Simulation summary

* GeSi<sub>7</sub> [R3m, no. 160], (0001) plane strained biaxially by -4.5%: DFT (LDA) mean in-plane stress, positive in tension -10.68 GPa
* Hf₂SrBaO₆ [P4/mmm, #123], (001) plane strained biaxially by +3%: DFT-PBEsol mean in-plane stress, positive in tension 10.31 GPa